{"formula": "cubic zinc selenide", "case": "vacancy-mediated Zn self-diffusion, ion charge: 2, path: the easiest", "xc": "r2SCAN on a learned potential's paths", "activation barrier for hopping [eV]": 1.29}